First-principles data

* GaP, vacancy on the Ga sublattice neighboring a S dopant on a P site, global-minimum configuration found for each charge state: HSE (remark: not checked against measurements) lowest principal value of the elastic dipole tensor for q = -1, E_F = E_VBM (positive = expansive) -9.2 eV, middle of the three eigenvalues of the elastic dipole P, charge state q = -1, Fermi level pinned at the VBM, P > 0 for expansion -3.8 eV, largest principal value of the elastic dipole tensor in charge state -1 with the Fermi level at the VBM (positive for lattice expansion) -2.3 eV
* hydroxylated monoclinic ZrO2 (001) with a bridging OH density of 7.5 nm⁻², reaction O-AlMeCl* + H2O → O-AlCl(OH)* + CH4 (co-reactant's ligand exchange; following O-H* + AlMe2Cl → O-AlMeCl* + CH4; the grafted Al is bonded to two O and one OH of the surface), cell area 1.07 nm²: rev-vdW-DF2//r2SCAN+rVV10 (remark: not checked against measurements) reactant adsorption energy (negative if bound) -0.91 eV, energy of the separated products relative to the separated reactants -1.51 eV, reaction energy from separated reactants to separated products at the most favorable site found -1.84 eV, E(adsorbed products before desorption) − E(separated reactants) -1.73 eV, desorption energy of the gas-phase product 0.22 eV
* bare (101)-oriented anatase TiO2 substrate, ordered monolayer of the thiol C11H25NS (R-SH → RS* + H*, R = 11-aminoundecyl, H* on a surface anion): optB88-vdW on rev-vdW-DF2 geometries (remark: not checked against measurements; a small difference, which magnifies errors; at one density or more, protons moved, so the layer isn't quite the equation's product) ΔE_rxn per additional molecule for a coverage change from 2.58 to 3.45 nm⁻² (exothermic if negative) -1.9 eV, ΔE_rxn per additional molecule for a coverage change from 3.45 to 5.17 nm⁻² (exothermic if negative) -2.3 eV
* B/La co-doped zinc-blende AlN (12.5% B and 12.5% La, as fractions of cation sites), stress-free, Al36B6La6N48 SQS supercell, one configuration: HSE06 on r2SCAN+rVV10 geometries (remark: not checked against measurements) energy relative to the wurtzite phase 44.7 meV per formula unit
* vacuum-separated HfO2 (111) slab containing 6 cation layers and constructed from the monoclinic structure (space group P21/c), bare, 1 Ti substituting Hf per 49 Å² of cell area, dopants in the subsurface cation layer: PBEsol on r2SCAN+rVV10 geometries (remark: the same calculation in r2SCAN+rVV10 missed its lab check) energy change on moving Ti from the slab centre to this site (negative if favourable) -0.129 eV per Ti
* amorphous InGaZnO_x (In/Ga/Zn molar ratio 5/1/3), O atom (bonded to 1 In, 1 Ga and 1 Zn; 2.73 Å from the defect) at interstitial H (charge -1; as a hydroxyl; nearest metals Ga at 2.3 Å, Zn at 2.4 Å, In at 2.7 Å, Zn at 2.8 Å and In at 2.9 Å): r²SCAN (remark: such values missed their lab check; a learned potential made the glass; it may ionize in a larger cell; metals trap two of the electrons, and in HSE06 such forms are almost never as stable as charge +1; includes a lasting rearrangement of the glass) ¹⁷O quadrupole coupling C_Q (eQV_zz/h) 5.43 MHz, asymmetry parameter η of the electric field gradient tensor 0.23
* 3C-SiC(001)-2x1, H-covered except at the site, reaction SiCl2(g) + CH3* → CH2(SiHCl2)* (insertion in a surface bond) at a surface Si atom, H bonded to a neighbouring Si, A = 1.52 nm² per cell: rev-vdW-DF2//r2SCAN+rVV10 (remark: not checked against measurements) adsorption energy before reaction (negative if bound) -0.38 eV, reaction energy with the separated reactants as the zero of energy, to the product -1.57 eV
* ZrO2 model cluster Zr(OH)F2-OZr(OH)3 at the second intermediate of its zirconium–oxygen bond cleavage by H3PO4 in aqueous medium, 3 further explicit waters, etchant at 1 mol/L, a path on which the metal first binds the new group; at this point: with the bond whole and a new group other than water on the metal: B3LYP-D4/C-PCM Zr-O bond distance (bond to the leaving group) 2.225 Å
* amorphous In-Zn-O with In:Zn = 1:2, Zn atom (bonded to 4 O; 3.24 Å from the defect) at an O vacancy holding one H (charge -1; as H on metal; the missing O was bonded to 4 Zn; nearest metals Zn at 1.7 Å, Zn at 1.8 Å, Zn at 2.3 Å, Zn at 3.2 Å and Zn at 3.4 Å): r²SCAN (remark: not checked against measurements; a learned potential made the glass; it may ionize in a larger cell; metals trap two of the electrons, and in HSE06 such forms are almost never as stable as charge +1; includes a lasting rearrangement of the glass; without the cell's charged background, about 0.2 eV higher per unit of positive charge; with the core hole its sign may differ) initial-state contribution to the Zn 1s binding energy shift from the average over Zn atoms in the defect-free film -0.06 eV, ΔE_B(Zn 1s, initial state) with respect to the same site in the defect-free cell 0.22 eV
* β-Si3N4(0001) (NH2: 6.0 nm⁻², NH: 6.0 nm⁻²), band of the Hf-N stretch of N bonded to two C and Hf (mixed with the skeletal bend at N bonded to two C and Hf; one mode per cell) at the reacting site after the step N-Hf(NH2)(NMe2)2* + NH3 → N-Hf(NH2)2(NMe2)* + HNMe2 (earlier: Hf(NMe2)4 binds at N-H and loses NMe2 as HNMe2, then NH3 replaces the grafted group's NMe2 with NH2, releasing HNMe2), 1.5 nm² surface cell: r2SCAN+rVV10 (remark: such values missed their lab check in r2SCAN+rVV10; the product may have lower forms; less sure, as it couples to atoms that were held) harmonic vibrational frequency 523 cm-1, vibrational wavenumber in the harmonic approximation with hydrogen exchanged for deuterium 460 cm-1
* (Sr, W)-codoped t-Hf0.5Zr0.5O2 (P42/nmc) with dopants on 3.12% and 3.12% of cation sites, respectively, stress-free, Hf15Zr15SrWO64 SQS supercell, one configuration: r2SCAN+rVV10 (remark: not checked against measurements) calculated VBM–CBM gap (counting any defect levels) 3.27 eV
* amorphous InGaZnO_x (In/Ga/Zn molar ratio 1/3/2), O atom (bonded to 1 Ga and 3 Zn at 1.88 to 2.23 Å), undefected host, quenched structure no. 6: r2SCAN with semicore states (remark: such values missed their lab check; a learned potential made the glass) ¹⁷O quadrupole coupling C_Q (eQV_zz/h) 3.65 MHz